r2SCAN+rVV10 predicts that Th2Se5 (Pbcn) has a formation energy of -1.80 eV/atom.

r2SCAN predicts that rhombohedral AgBiP$_2$Se$_6$ (#148) has a formation energy of -0.25 eV/atom.